Relaxed structures from a DFT study of an O vacancy near the interface of Al-doped HfO2/SiO2 on Si(001)

They can include metastable forms and reference structures, such as a clean host or a free molecule. Learned potentials proposed many of the starting structures, and made any amorphous part.

A reaction's end (Al4H5Hf30O129Si122, net moment 1 μB), relaxed in r2SCAN:
290
Lattice="10.8885 0 0 0 10.8885 0 1.0586 -0.7859 38.2747" pbc="T T T"
O 2.989 2.783 0.142
Si 9.411 9.181 0.277
Si 1.969 1.537 0.393
Si 9.962 4.23 0.462
Si 1.23 6.487 0.515
Si 7.264 6.907 0.549
Si 6.471 0.754 0.554
Si 4.115 3.838 0.649
Si 4.825 9.919 0.632
Si 0.235 2.588 1.667
Si 0.11 8.114 1.735
Si 8.325 10.756 1.692
Si 5.65 2.567 1.846
Si 8.419 5.346 1.839
Si 2.882 5.413 1.83
Si 5.697 8.107 1.822
Si 3.002 10.829 1.778
Si 9.727 1.249 3.03
Si 1.548 3.96 3.141
Si 7.03 3.968 3.139
Si 4.283 6.76 3.142
Si 1.563 9.447 3.056
Si 4.27 1.278 3.249
Si 9.725 6.745 3.202
Si 7.065 9.413 3.209
Si 0.203 -0.088 4.436
Si 8.401 2.608 4.471
Si 0.207 5.342 4.505
Si 5.648 5.354 4.476
Si 2.906 8.105 4.485
Si 5.663 10.781 4.539
Si 2.9 2.645 4.554
Si 8.377 8.062 4.584
Si 1.534 1.259 5.869
Si 7.029 1.273 5.861
Si 4.293 4.009 5.862
Si 9.727 3.983 5.866
Si 1.573 6.711 5.851
Si 6.987 6.694 5.896
Si 4.271 9.433 5.884
Si 9.761 9.448 5.86
Si 2.906 -0.091 7.241
Si 8.383 -0.093 7.211
Si 5.65 2.635 7.211
Si 11.078 2.624 7.239
Si 8.36 5.332 7.245
Si 2.936 5.362 7.218
Si 0.204 8.064 7.214
Si 5.623 8.062 7.249
Si 4.289 1.28 8.59
Si 9.715 1.255 8.594
Si 1.578 3.995 8.577
Si 6.992 3.975 8.602
Si 4.268 6.7 8.612
Si 9.726 6.718 8.599
Si 1.54 9.417 8.59
Si 7.013 9.446 8.576
Si 5.663 -0.079 9.949
Si 8.34 2.593 9.948
Si 11.115 5.355 9.942
Si 2.894 8.064 9.947
Si 11.054 -0.124 9.951
Si 2.921 2.633 9.959
Si 5.634 5.338 9.963
Si 8.35 8.088 9.959
Si 9.736 3.957 11.237
Si 1.545 1.228 11.275
Si 4.287 3.981 11.345
Si 6.974 6.732 11.309
Si 4.275 9.431 11.256
Si 7.012 1.255 11.377
Si 1.558 6.723 11.352
Si 9.684 9.445 11.367
Si 2.935 -0.114 12.619
Si 11.042 2.562 12.608
Si 8.403 5.346 12.555
Si 5.649 2.626 12.729
Si 2.953 5.371 12.702
Si 5.565 8.089 12.671
Si 11.061 8.087 12.709
Si 8.325 -0.114 12.805
Si 1.542 3.943 13.889
Si 4.266 1.223 14.039
Si 7.039 4.075 13.977
Si 9.68 6.693 14.008
Si 1.591 9.43 14.028
Si 9.723 1.27 14.136
Si 4.272 6.723 14.148
Si 6.883 9.402 14.128
Si 10.898 5.081 15.207
Si 7.861 7.573 15.207
Si 0.579 0.191 15.34
Si 2.718 2.468 15.261
Si 8.596 2.984 15.328
Si 6.18 5.856 15.258
Si 3.018 8.238 15.496
Si 5.23 10.495 15.476
O 1.618 1.366 15.799
O 9.769 4.039 15.76
O 4.132 9.358 15.944
H 3.329 3.136 16.437
O 0.84 5.549 16.52
H 8.217 7.907 16.605
O 7.882 2.613 16.75
O 5.968 5.406 16.82
O 11.149 10.332 16.761
O 5.667 0.324 16.87
O 2.311 7.656 16.876
Si 1.201 6.689 17.59
O 9.867 1.391 17.922
O 10.719 7.482 17.941
Si 10.569 -0.036 18.168
Si 8.421 2.06 18.169
Si 6.037 0.124 18.437
O 4.014 4.91 18.436
Si 5.514 5.497 18.352
O 9.495 9.74 18.634
O 7.381 0.976 18.702
O 6.348 9.45 18.684
O 1.721 5.954 18.946
O 5.617 6.998 18.937
O 8.197 7.56 18.991
Si 9.695 8.171 18.983
O 0.789 0.124 19.347
O 8.604 3.187 19.318
O 6.431 4.561 19.274
Si 6.711 8.083 19.447
O 4.918 0.661 19.474
Si 2.84 4.929 19.541
O 2.307 3.416 19.856
Si 7.613 4.077 20.225
O 10.356 8.078 20.453
O 8.502 5.338 20.781
Si 11.454 0.638 20.886
O 3.434 5.516 20.939
O 9.803 0.972 20.993
O 6.656 8.248 21.05
Si 1.988 2.569 21.239
O 7.03 0.208 21.325
Hf 5.017 0.782 21.448
O 6.931 3.262 21.464
Si 8.513 0.513 21.845
O 0.835 10.281 21.93
O 3.407 2.106 21.984
O 3.987 10.219 22.148
O 1.219 3.575 22.216
Si 8.999 5.841 22.222
O 1.969 7.91 22.159
Hf 10.869 8.46 22.272
Al 7.536 8.684 22.448
O 10.604 5.87 22.51
O 8.948 9.908 22.538
Hf 3.138 6.457 22.605
O 8.764 7.41 22.643
O 8.304 1.431 23.194
O 8.217 4.858 23.268
O 5.545 1.495 23.354
H 11.287 1.501 23.356
Hf 6.922 2.983 23.447
Al 11.508 4.63 23.408
O 4.326 7.766 23.406
Hf 2.875 9.466 23.544
O 1.975 5.66 24.037
O 6.931 9.097 24.06
O 0.8 8.745 24.227
O 5.153 3.799 24.345
Hf 3.829 2.099 24.402
O 2.593 0.413 24.54
O 10.414 3.915 24.604
Hf 8.515 -0.232 24.68
O 10.317 0.616 24.782
O 2.22 3.256 24.895
Hf 5.556 7.981 25.212
Hf 8.732 5.188 25.274
O 6.942 6.247 25.261
O 3.928 9.329 25.348
Hf 11.276 2.198 25.418
O 7.587 3.472 25.378
O 4.306 6.297 25.714
O 7.537 0.901 25.832
O 10.229 6.367 25.755
Hf 2.489 5.143 26.027
Hf 11.043 8.215 26.037
O 9.267 9.324 26.018
Hf 5.695 4.782 26.121
O 4.314 1.491 26.288
Hf 2.975 -0.139 26.655
O 1.523 1.423 26.879
O 1.584 6.815 26.934
O 3.915 4.102 26.971
O 6.288 8.554 26.994
O 10.072 2.325 27.128
O 1.467 9.372 27.098
Hf 8.079 2.276 27.169
O 0.983 4.298 27.151
O 8.68 4.736 27.344
O 6.278 3.275 27.548
O 6.139 5.909 27.863
O 10.048 7.716 27.884
Hf 10.443 5.69 27.997
Hf 8.742 9.314 28.034
O 3.864 9.104 28.177
O 7.969 0.392 28.305
Hf 4.431 2.458 28.28
O 3.163 0.781 28.526
Hf 0.96 2.612 28.505
Hf 2.082 7.994 28.61
Hf 5.627 7.723 28.708
O 3.654 6.66 28.99
O 10.249 10.06 29.028
O 2.747 3.339 29.174
Hf 7.112 4.748 29.161
O 7.659 8.289 29.329
O 7.968 2.855 29.404
O 5.455 0.974 29.458
O 10.814 4.094 29.47
O 0.834 6.563 29.577
O 5.216 3.939 29.784
O 8.944 5.801 29.75
Hf 3.89 -0.529 29.879
Hf 7.424 1.095 30.062
O 1.904 9.491 30.088
Hf 3.58 5.043 30.165
O 0.846 1.52 30.285
O 6.477 6.346 30.428
O 5.078 8.723 30.459
Hf 10.982 -0.405 30.744
Al 8.108 7.123 30.727
Hf 10.95 5.362 31.036
O 8.935 0.199 31.115
O 1.983 4.845 31.45
O 3.834 -0.022 31.77
O 6.58 0.352 31.818
O 4.048 6.162 31.764
Al 1.229 2.222 31.899
O 9.493 6.638 32.026
O 7.505 8.276 31.99
Hf 5.447 7.64 32.235
O 10.126 9.183 32.212
O 10.878 3.483 32.346
O 0.958 7.08 32.513
Si 5.162 0.042 32.648
O 11.475 0.68 32.625
O 2.754 2.489 32.657
Hf 7.987 10.053 32.733
Si 10.405 7.72 32.887
O 7.278 3.464 33.135
Hf 2.577 6.026 33.23
O 6.278 6.074 33.198
O 5.677 9.503 33.217
O 3.545 8.004 33.352
O 5.122 1.406 33.492
O 4.683 3.951 33.519
O 9.166 1.434 33.591
Si 3.946 2.507 33.721
Si 6.189 4.579 33.737
Si 10.697 0.957 34.03
Si 10.955 3.744 34.017
Si 8.298 2.74 34.198
O 1.064 4.948 34.196
O 10.123 7.995 34.48
O 11.413 2.28 34.639
O 9.419 3.875 34.551
O 3.498 -0.434 34.66
O 7.623 -0.449 34.667
Si 3.223 8.863 34.706
O 10.68 -0.333 34.98
O 3.486 5.863 34.992
O 1.638 8.643 34.972
O 3.519 2.127 35.255
O 6.598 4.599 35.288
O 7.5 2.069 35.423
Si 11.028 9.015 35.424
Si 7.087 0.538 35.836
Si 3.891 0.644 35.843
O 4.045 8.221 35.938
O 5.48 0.477 36.151
Si 3.906 6.642 36.323
Si 6.367 4.948 36.823
O 5.304 6.151 36.963
O 10.86 8.89 37.017
O 2.915 0.243 37.093
O 7.856 0.234 37.231
H 10.362 2.896 37.522
O 7.755 5.408 37.476
O 2.794 6.509 37.476
H 5.612 8.819 37.489
O 5.839 3.621 37.556
O 1.249 4.556 38.246
O 9.384 7.22 38.251

A reaction's end (Al4H5Hf30O129Si122, net moment 1 μB), relaxed in r2SCAN:
290
Lattice="10.8885 0 0 0 10.8885 0 1.0586 -0.7859 38.2747" pbc="T T T"
O 2.982 2.787 0.147
Si 9.403 9.184 0.282
Si 1.962 1.541 0.394
Si 9.955 4.234 0.465
Si 1.223 6.491 0.517
Si 6.464 0.758 0.557
Si 7.257 6.91 0.553
Si 4.818 9.922 0.635
Si 4.109 3.842 0.653
Si 0.228 2.591 1.669
Si 0.103 8.117 1.739
Si 8.317 10.759 1.696
Si 5.643 2.57 1.85
Si 8.412 5.349 1.843
Si 2.874 5.417 1.833
Si 5.689 8.11 1.825
Si 2.994 10.832 1.78
Si 9.719 1.252 3.034
Si 1.54 3.963 3.144
Si 7.022 3.971 3.143
Si 4.275 6.764 3.145
Si 1.555 9.451 3.059
Si 9.717 6.748 3.207
Si 7.057 9.416 3.212
Si 4.262 1.281 3.253
Si 0.194 -0.085 4.439
Si 8.393 2.611 4.475
Si 0.199 5.345 4.509
Si 5.639 5.358 4.479
Si 2.898 8.108 4.489
Si 5.654 10.784 4.543
Si 2.891 2.648 4.557
Si 8.368 8.066 4.588
Si 1.525 1.262 5.873
Si 7.02 1.276 5.865
Si 4.283 4.013 5.865
Si 9.719 3.986 5.87
Si 1.564 6.714 5.855
Si 6.978 6.697 5.9
Si 4.262 9.436 5.888
Si 9.752 9.452 5.863
Si 2.897 -0.089 7.244
Si 8.374 -0.09 7.216
Si 5.641 2.638 7.214
Si 11.069 2.626 7.244
Si 8.351 5.335 7.248
Si 2.927 5.364 7.222
Si 11.083 8.067 7.217
Si 5.614 8.065 7.253
Si 4.279 1.284 8.592
Si 9.705 1.258 8.599
Si 1.568 3.998 8.582
Si 6.983 3.977 8.606
Si 4.259 6.702 8.617
Si 9.715 6.721 8.602
Si 1.53 9.42 8.592
Si 7.003 9.448 8.58
Si 11.101 5.357 9.946
Si 2.883 8.066 9.95
Si 5.655 -0.074 9.95
Si 11.044 -0.122 9.955
Si 2.912 2.635 9.963
Si 8.331 2.596 9.954
Si 5.627 5.339 9.968
Si 8.341 8.09 9.964
Si 9.723 3.961 11.246
Si 1.533 1.232 11.28
Si 4.281 3.981 11.349
Si 6.967 6.731 11.316
Si 4.266 9.436 11.253
Si 7.001 1.259 11.383
Si 1.544 6.724 11.353
Si 9.674 9.448 11.372
Si 2.926 -0.111 12.617
Si 11.029 2.565 12.615
Si 8.391 5.346 12.575
Si 5.642 2.63 12.739
Si 2.94 5.37 12.698
Si 5.554 8.094 12.665
Si 11.047 8.087 12.712
Si 8.315 -0.11 12.81
Si 1.535 3.942 13.893
Si 4.256 1.223 14.042
Si 7.027 4.075 14.004
Si 9.673 6.696 14.025
Si 1.58 9.433 14.02
Si 9.708 1.276 14.146
Si 4.256 6.73 14.132
Si 6.874 9.4 14.126
Si 10.903 5.084 15.22
Si 7.846 7.573 15.217
Si 0.567 0.189 15.332
Si 2.707 2.464 15.265
Si 6.149 5.866 15.259
Si 8.593 2.99 15.359
Si 3.003 8.239 15.487
Si 5.22 10.489 15.471
O 1.605 1.363 15.801
O 9.772 4.045 15.774
O 4.121 9.353 15.932
H 3.316 3.131 16.443
O 0.863 5.542 16.528
H 8.191 7.915 16.616
O 11.135 10.315 16.743
O 7.897 2.631 16.794
O 5.868 5.448 16.817
O 5.654 0.301 16.872
O 2.303 7.665 16.873
Si 1.207 6.691 17.597
O 9.882 1.377 17.936
O 10.711 7.463 17.942
Si 10.572 -0.061 18.16
Si 8.426 2.02 18.194
Si 6.028 0.09 18.436
Si 5.495 5.475 18.372
O 4.014 4.852 18.519
O 9.491 9.721 18.625
O 7.404 0.896 18.667
H 10.521 4.451 18.75
O 6.3 9.41 18.702
O 1.754 5.99 18.962
O 5.612 6.953 19.012
O 8.189 7.55 19.002
Si 9.69 8.156 18.986
O 6.48 4.518 19.194
O 0.808 0.071 19.326
O 8.579 3.088 19.405
O 4.928 0.67 19.471
Si 6.704 8.06 19.477
Si 2.819 4.932 19.596
O 2.217 3.453 19.942
Si 7.588 4.052 20.234
O 10.364 8.07 20.452
O 8.478 5.319 20.774
Si 0.587 0.592 20.863
O 9.831 0.928 20.973
O 3.41 5.505 21
O 6.683 8.245 21.079
O 7.04 0.234 21.296
Si 1.962 2.516 21.278
Hf 5.033 0.799 21.445
O 6.849 3.294 21.475
Si 8.525 0.51 21.82
O 0.862 10.253 21.926
O 3.415 2.112 21.991
O 3.997 10.236 22.144
Si 9.016 5.814 22.205
O 2.002 7.889 22.188
Hf 10.908 8.44 22.267
O 1.117 3.344 22.36
O 10.629 5.804 22.444
Al 7.571 8.656 22.479
O 8.949 9.908 22.536
O 8.811 7.385 22.649
Hf 3.185 6.455 22.667
O 8.318 1.457 23.148
O 8.233 4.848 23.264
O 5.554 1.488 23.366
Al 11.496 4.594 23.404
O 4.365 7.803 23.419
Hf 6.922 2.981 23.453
Hf 2.898 9.479 23.545
O 1.972 5.62 24.025
O 6.962 9.081 24.079
O 0.81 8.748 24.229
O 5.145 3.803 24.345
Hf 3.837 2.096 24.405
O 2.595 0.421 24.54
O 10.406 3.921 24.627
Hf 8.617 -0.182 24.652
O 10.38 0.694 24.671
O 2.232 3.247 24.931
Hf 5.587 8.006 25.221
Hf 8.734 5.206 25.271
O 6.94 6.26 25.26
Hf 11.281 2.219 25.439
O 7.57 3.498 25.383
O 3.947 9.349 25.359
O 4.298 6.297 25.691
O 10.245 6.38 25.702
O 7.595 0.93 25.796
Hf 2.492 5.136 26.032
Hf 11.048 8.217 26.038
O 9.316 9.376 26.01
Hf 5.696 4.789 26.118
O 4.32 1.495 26.295
Hf 2.978 -0.134 26.659
O 1.517 1.409 26.895
O 3.921 4.113 26.985
O 1.566 6.8 26.956
O 6.338 8.569 27.015
O 10.08 2.325 27.134
O 1.483 9.36 27.108
Hf 8.086 2.286 27.161
O 0.986 4.288 27.151
O 8.695 4.744 27.338
O 6.283 3.28 27.551
O 9.988 7.693 27.842
O 6.141 5.915 27.862
Hf 10.455 5.692 27.996
Hf 8.708 9.304 28.011
O 3.885 9.099 28.183
O 7.967 0.399 28.291
Hf 4.441 2.459 28.285
O 3.17 0.782 28.53
Hf 0.972 2.612 28.515
Hf 2.097 7.992 28.617
Hf 5.641 7.727 28.721
O 3.658 6.654 29.001
O 10.224 10.016 29.033
O 2.756 3.338 29.186
Hf 7.117 4.75 29.161
O 7.655 8.294 29.348
O 7.977 2.859 29.404
O 5.46 0.973 29.459
O 10.825 4.104 29.471
O 11.698 6.593 29.579
O 5.229 3.935 29.791
O 8.942 5.797 29.76
Hf 3.895 -0.529 29.882
Hf 7.43 1.097 30.055
O 1.909 9.493 30.084
Hf 3.596 5.042 30.177
O 0.838 1.511 30.283
O 6.475 6.346 30.429
O 5.078 8.722 30.471
Hf 10.97 -0.417 30.734
Al 8.107 7.122 30.736
Hf 10.947 5.372 31.036
O 8.936 0.204 31.113
O 1.982 4.866 31.445
O 3.835 -0.015 31.77
O 6.582 0.357 31.816
O 4.053 6.164 31.776
Al 1.225 2.211 31.898
O 9.489 6.639 32.036
O 7.503 8.276 32.001
Hf 5.447 7.645 32.246
O 10.118 9.186 32.218
O 10.882 3.481 32.34
O 0.954 7.091 32.518
Si 5.164 0.05 32.646
O 11.473 0.671 32.625
O 2.751 2.494 32.65
Hf 7.985 10.058 32.735
Si 10.4 7.724 32.894
O 7.275 3.465 33.137
Hf 2.573 6.035 33.231
O 6.281 6.076 33.204
O 5.676 9.512 33.22
O 3.543 8.011 33.356
O 5.121 1.412 33.491
O 4.68 3.955 33.519
O 9.164 1.433 33.589
Si 3.942 2.511 33.718
Si 6.187 4.58 33.74
Si 10.696 0.955 34.028
Si 10.956 3.743 34.01
Si 8.297 2.74 34.198
O 1.062 4.95 34.191
O 9.421 3.875 34.546
O 10.12 7.999 34.487
O 11.414 2.279 34.633
O 3.493 -0.429 34.663
O 7.621 -0.445 34.669
Si 3.219 8.868 34.711
O 10.679 -0.33 34.986
O 3.48 5.868 34.995
O 1.635 8.644 34.98
O 3.514 2.132 35.251
O 6.593 4.599 35.291
O 7.502 2.072 35.425
Si 11.025 9.019 35.43
Si 7.085 0.542 35.838
Si 3.886 0.651 35.843
O 4.042 8.224 35.942
O 5.476 0.484 36.15
Si 3.901 6.645 36.327
Si 6.361 4.95 36.826
O 5.299 6.153 36.965
O 10.856 8.894 37.024
O 2.911 0.25 37.093
O 7.849 0.236 37.235
H 10.354 2.901 37.525
O 7.749 5.41 37.48
O 2.789 6.513 37.48
H 5.606 8.823 37.492
O 5.833 3.624 37.56
O 1.241 4.56 38.249
O 9.376 7.225 38.254

A reaction's end (Al4H5Hf30O129Si122, net moment 1 μB), relaxed in r2SCAN:
290
Lattice="10.8885 0 0 0 10.8885 0 1.0586 -0.7859 38.2747" pbc="T T T"
O 3.006 2.795 0.139
Si 9.421 9.194 0.291
Si 1.981 1.556 0.408
Si 9.984 4.247 0.469
Si 1.248 6.504 0.531
Si 7.275 6.917 0.547
Si 6.48 0.766 0.566
Si 4.836 9.931 0.642
Si 4.129 3.848 0.663
Si 0.257 2.612 1.679
Si 0.13 8.137 1.742
Si 8.344 10.778 1.696
Si 3.022 -0.037 1.788
Si 2.904 5.431 1.839
Si 8.438 5.365 1.839
Si 5.717 8.123 1.825
Si 5.67 2.584 1.854
Si 9.749 1.271 3.035
Si 7.054 3.99 3.14
Si 4.307 6.78 3.147
Si 1.585 9.472 3.061
Si 1.572 3.983 3.151
Si 9.745 6.767 3.203
Si 7.088 9.434 3.21
Si 4.293 1.299 3.258
Si 0.233 -0.058 4.44
Si 5.695 -0.08 4.541
Si 8.432 2.639 4.471
Si 0.236 5.374 4.508
Si 5.682 5.383 4.477
Si 2.938 8.136 4.484
Si 2.933 2.675 4.56
Si 8.408 8.093 4.585
Si 1.608 6.746 5.849
Si 1.568 1.291 5.872
Si 7.064 1.306 5.858
Si 4.33 4.042 5.862
Si 9.76 4.015 5.865
Si 7.023 6.726 5.895
Si 4.304 9.464 5.883
Si 9.794 9.48 5.861
Si 2.949 -0.054 7.239
Si 8.424 -0.051 7.208
Si 0.231 2.665 7.237
Si 5.693 2.672 7.21
Si 2.982 5.407 7.21
Si 8.403 5.372 7.243
Si 0.248 8.104 7.212
Si 5.665 8.102 7.244
Si 4.334 1.319 8.585
Si 9.76 1.296 8.591
Si 1.626 4.044 8.562
Si 7.038 4.016 8.598
Si 4.316 6.743 8.61
Si 9.774 6.758 8.594
Si 1.585 9.458 8.586
Si 7.053 9.49 8.567
Si 11.109 -0.074 9.946
Si 5.713 -0.033 9.947
Si 8.396 2.644 9.943
Si 2.971 2.689 9.939
Si 0.286 5.404 9.937
Si 2.947 8.112 9.942
Si 8.405 8.143 9.94
Si 5.69 5.385 9.957
Si 9.806 4 11.23
Si 1.598 1.298 11.259
Si 4.338 4.028 11.329
Si 1.618 6.774 11.35
Si 7.043 6.785 11.288
Si 4.32 9.483 11.255
Si 7.07 1.308 11.367
Si 9.738 9.495 11.354
Si 8.495 5.415 12.53
Si 2.99 -0.024 12.602
Si 11.102 2.609 12.622
Si 5.634 8.137 12.644
Si 5.709 2.686 12.709
Si 3.01 5.411 12.695
Si 11.122 8.148 12.698
Si 8.4 -0.046 12.79
Si 1.604 3.988 13.904
Si 7.124 4.139 13.92
Si 4.335 1.292 14.035
Si 9.772 6.743 14.012
Si 1.62 9.546 13.991
Si 4.352 6.762 14.117
Si 6.959 9.467 14.08
Si 9.786 1.321 14.165
Si 10.971 5.12 15.243
Si 6.306 5.929 15.194
Si 7.95 7.661 15.165
Si 2.787 2.518 15.276
Si 8.643 3.05 15.317
Si 3.083 8.334 15.345
Si 0.625 0.249 15.424
Si 5.316 10.544 15.435
O 1.688 1.422 15.83
O 9.823 4.089 15.786
O 4.207 9.408 15.847
H 3.407 3.192 16.443
O 0.933 5.584 16.555
H 8.26 7.986 16.577
O 7.852 2.673 16.693
O 2.281 7.821 16.674
O 6.278 5.452 16.765
O 5.739 0.286 16.866
O 11.197 10.45 16.881
Si 1.248 6.869 17.473
O 10.716 7.567 17.791
O 9.631 1.304 17.939
Si 8.28 2.142 18.158
O 4.128 5.27 18.15
Si 5.678 5.696 18.227
Si 10.542 0.031 18.281
Si 5.984 0.15 18.467
O 5.735 7.226 18.721
O 7.08 1.296 18.78
O 6.664 9.609 18.772
O 1.906 6.433 18.882
O 9.661 9.699 18.865
O 8.289 7.543 18.994
Si 9.803 8.094 19.013
O 8.568 3.307 19.244
O 6.43 4.785 19.312
Si 3.067 5.415 19.349
O 4.699 0.399 19.403
Si 6.842 8.161 19.433
O 0.674 0.416 19.499
O 2.437 3.947 19.605
Si 7.597 4.162 20.206
O 10.491 7.696 20.416
O 3.78 5.915 20.723
O 8.584 5.312 20.82
O 9.435 0.904 20.977
H 0.736 2.719 20.951
Si 2.125 3.218 21.005
O 6.709 8.173 21.045
Si 11.056 0.49 21.063
O 6.665 0.344 21.3
Hf 4.654 0.703 21.37
O 3.205 2.103 21.389
O 6.872 3.352 21.423
Si 8.141 0.493 21.847
O 11.292 9.964 21.828
O 2.072 4.369 22.2
O 2.05 7.679 22.233
O 3.78 10.09 22.215
Si 9.07 5.704 22.289
Hf 10.977 8.087 22.25
Al 7.52 8.486 22.514
O 8.577 9.928 22.537
O 10.661 5.628 22.64
Hf 3.22 6.186 22.573
O 8.878 7.311 22.677
O 8.02 1.403 23.222
O 5.148 1.62 23.316
O 8.157 4.799 23.29
Hf 6.719 2.999 23.365
Al 0.881 4.462 23.597
O 4.321 7.517 23.581
Hf 2.925 9.227 23.708
O 6.903 8.869 24.13
O 5.06 3.912 24.302
O 2.015 5.681 24.335
O 0.862 8.628 24.266
O 1.924 3.032 24.474
Hf 8.492 -0.288 24.626
O 10.271 0.558 24.589
O 10.372 3.775 24.562
O 2.702 0.275 24.662
Hf 3.766 2.137 24.748
Hf 8.742 5.035 25.269
O 6.927 6.127 25.326
Hf 5.597 7.853 25.32
Hf 11.17 2.057 25.393
O 7.451 3.384 25.365
O 3.971 9.166 25.497
O 10.194 6.285 25.734
O 7.541 0.802 25.859
O 4.32 6.254 26.043
O 9.255 9.294 25.995
Hf 10.969 8.158 26.05
Hf 5.7 4.668 26.153
Hf 2.506 5.269 26.197
O 4.426 1.247 26.461
O 3.818 3.717 26.603
Hf 2.975 -0.271 26.711
O 1.609 1.459 26.788
O 10.053 2.182 27.148
O 0.949 4.243 27.111
O 1.46 6.784 27.074
O 6.399 8.488 27.11
Hf 8.036 2.183 27.176
O 1.409 9.301 27.155
O 8.673 4.593 27.339
O 6.227 3.192 27.595
O 9.855 7.603 27.835
O 6.114 5.8 27.928
Hf 10.396 5.628 27.998
Hf 8.58 9.197 27.995
O 3.834 9.031 28.243
O 7.892 0.315 28.329
Hf 4.397 2.332 28.322
Hf 0.963 2.567 28.46
O 3.04 0.727 28.609
Hf 2.025 7.957 28.703
Hf 5.612 7.626 28.781
O 3.576 6.544 29.023
O 10.124 9.915 29.045
O 2.753 3.362 29.094
Hf 7.077 4.647 29.223
O 7.947 2.768 29.426
O 7.602 8.213 29.416
O 5.383 0.883 29.492
O 10.827 4.062 29.453
O 11.591 6.588 29.617
O 5.199 3.822 29.846
O 8.882 5.7 29.799
Hf 3.837 -0.589 29.932
Hf 7.376 1.02 30.082
O 1.845 9.45 30.136
Hf 3.588 4.968 30.246
O 11.676 1.485 30.256
O 6.417 6.266 30.469
O 5.016 8.638 30.509
Hf 10.889 -0.45 30.714
Al 8.056 7.045 30.784
Hf 10.897 5.32 31.04
O 8.886 0.168 31.139
O 1.942 4.827 31.443
O 3.788 -0.094 31.82
O 6.531 0.272 31.833
O 4.017 6.118 31.826
Al 1.187 2.167 31.879
O 7.456 8.217 32.043
O 9.446 6.589 32.056
O 10.065 9.143 32.222
O 10.853 3.441 32.342
Hf 5.403 7.606 32.297
O 0.91 7.049 32.529
O 11.437 0.634 32.607
O 2.728 2.457 32.621
Si 5.123 -0.01 32.686
Hf 7.953 10 32.761
Si 10.358 7.685 32.903
O 7.251 3.431 33.13
O 6.256 6.037 33.227
Hf 2.527 6.01 33.257
O 5.637 9.463 33.28
O 3.496 7.99 33.361
O 5.091 1.379 33.486
O 4.656 3.917 33.523
O 9.136 1.399 33.589
Si 3.909 2.476 33.707
Si 6.164 4.538 33.75
Si 10.669 0.917 34.015
Si 10.932 3.698 34.013
Si 8.273 2.707 34.194
O 1.042 4.9 34.204
O 9.398 3.838 34.546
O 10.092 7.965 34.498
O 11.393 2.234 34.626
O 7.601 -0.481 34.687
O 3.452 -0.445 34.674
Si 3.192 8.85 34.718
O 10.653 -0.368 34.969
O 3.461 5.855 35.005
O 1.613 8.605 34.99
O 3.48 2.109 35.241
O 6.593 4.558 35.295
O 7.471 2.043 35.417
Si 11.002 8.99 35.432
Si 7.062 0.518 35.845
Si 3.861 0.636 35.85
O 4.044 8.217 35.932
O 5.452 0.463 36.146
Si 3.909 6.639 36.326
Si 6.381 4.948 36.824
O 5.316 6.151 36.942
O 10.853 8.896 37.027
O 2.901 0.252 37.112
O 7.84 0.233 37.236
H 10.387 2.911 37.527
O 7.768 5.429 37.463
O 2.813 6.525 37.493
H 5.621 8.833 37.498
O 5.864 3.631 37.577
O 1.27 4.575 38.254
O 9.397 7.232 38.26
